Computed values

| Compound | Symmetry | Case | Functional | Remark | Energy relative to the Cmmm order [meV/atom] |
|---|---|---|---|---|---|
| MnFeCo6 | I4/mmm, no. 139 | - | MEAM (force field) | - | -1.607 |
| Y4BSeS2 | Imma | Imma order with 62% unlike pairs | BLYP | doubtful: it includes the strain energy of another functional's geometry | 112.8 |
| FeCo2Pt5 | Amm2, no. 38 | - | EAM (force field) | - | -7.140 |
| Ga2SbAs | Imm2, no. 44 | - | PBEsol+D3 | doubtful: it includes the strain energy of another functional's geometry | 14.54 |
| BaCa3S4 | Cmmm | P-1 order | HSE06 | - | 0.908 |
| Y4IrTe3 | Cmmm, no. 65 | Imma order | PET-OMAD-S (machine-learned potential) | doubtful: a label or description may not fit the structure that was computed | 0.005 |
| YTaBi2O8 | Cmm2 | - | r²SCAN | doubtful: the cells may differ in a second way, such as a distortion that only some of them made, so their differences needn't come from the stated change | -23.76 |
| HfTi2Zn2Al2 | C2/m, no. 12 | - | r2SCAN-L | doubtful: it includes the strain energy of another functional's geometry | -1.588 |
| HfTiPd4 | Pmma | - | OFR2 | doubtful: it includes the strain energy of another functional's geometry | -3.841 |
| CaSnBi2O8 | Imm2, no. 44 | - | r2SCAN0 | doubtful: it includes the strain energy of another functional's geometry | 49.40 |
| Sc4CSeS2 | Imma, no. 74 | Imma order with 46% unlike pairs | BLYP | doubtful: it includes the strain energy of another functional's geometry | 60.14 |
| Zr3TiSe8 | Imm2, no. 44 | - | N12 | doubtful: it includes the strain energy of another functional's geometry | 1.158 |
| Pb2CdSnTe4 | Imma, no. 74 | Imma order with 46% unlike pairs | PBEsol | - | -13.75 |
| MgCd3O4 | Cmmm, no. 65 | Immm order | PBEsol+D3(BJ) | doubtful: it includes the strain energy of another functional's geometry | -0.006 |
| Sc4Te3Se | Fm-3m, no. 225 | - | r²SCAN | doubtful: two programs disagree under PBEsol | 47.37 |
| Pb4SSeTe2 | P2/m, no. 10 | - | HSE06 | - | -42.16 |
| CsRbF4 | C2/m, no. 12 | - | r²SCAN | - | -29.31 |
| WTeO6 | P6/mmm, no. 191 | - | PBEsol | - | 12.15 |
| Ca2CoCuO4 | Immm | Immm order with 100% unlike pairs | r2SCAN+rVV10 | doubtful: it includes the strain energy of another functional's geometry | 41.71 |
| V3IrRh | I4mm, no. 107 | - | PET-OMat-S (machine-learned potential) | - | 3.742 |
| Sc4GeTe3 | Cmmm, no. 65 | Immm order with 42% unlike pairs | r2SCAN-L | doubtful: it includes the strain energy of another functional's geometry | -0.045 |
| Sr2Ni4Mg3Zn3 | P2/m, no. 10 | - | HSE06 | doubtful: it includes the strain energy of another functional's geometry | -12.44 |
| Na2PbI4 | Imma, no. 74 | Imma order with 46% unlike pairs | PET-OMat-S (machine-learned potential) | - | 39.46 |
| Ca2SiTe4 | P2/m | - | LDA | doubtful: it includes the strain energy of another functional's geometry | 129.1 |